crystal; symmetry; method; remark; enthalpy of formation [eV per atom]; observed
GeSi3C4; P-4m2; RPA@r²SCAN; -; -0.2; -
Ta2SiP3; P-4m2; HSE06 hybrid DFT; doubtful: it includes the strain energy of another functional's geometry; -0.7; -
intermetallic SrAl2; I4_1/amd; vdW-DF-C09; -; -0.3; -
cesium thallium copper bromide CsTlCu2Br4; I222; r²SCAN+SOC; -; -1.0; -
LiGePSe; R3m; GGA-PBEsol; -; -0.4; -
intermetallic BaCa; P-3m1; r²SCAN-L; -; 0.1; -
InGa4Sb3P2; Imm2; r2SCAN meta-GGA; -; -0.3; -
scandium aluminum tin carbide Sc6AlSnC2; Fm-3m; rSCAN; doubtful: it includes the strain energy of another functional's geometry; -0.9; -
intermetallic WAl2Cu; P4/mmm; HSE06 hybrid DFT; doubtful: it includes the strain energy of another functional's geometry; 0.0; -
NbAl3; P4/mmm; PET-OMat-S (machine-learned potential); -; -0.1; NbAl3 (I4/mmm): formation enthalpy = -28.4 kcal/mol (298 K)
cobalt hafnium niobium silicide Co4HfNbSi4; Cmmm; MACE-MPA-0 (machine-learned potential); -; -0.7; -
Sr2Ca2Sb2S; I4/mmm; HSE06 hybrid DFT; -; -1.5; -